Simulation summary

Within PET-OMAD-S (machine-learned potential), cubic Pd1 Ru1 Si1 (space group F-43m) is found to have a Voigt–Reuss–Hill shear modulus of 64.28 GPa, a Hill-averaged Young's modulus of 175.3 GPa, an elastic stiffness c11 of 372.2 GPa, an elastic stiffness c12 of 135.6 GPa, an elastic stiffness c44 of 41.67 GPa and a VRH Poisson's ratio of 0.364.

Within SCAN, tetragonal C2 Si1 Ti1 (space group P-4m2) (+2.4% [100] uniaxial strain) is found to have a mean atomic volume of 11.9 Å^3/atom.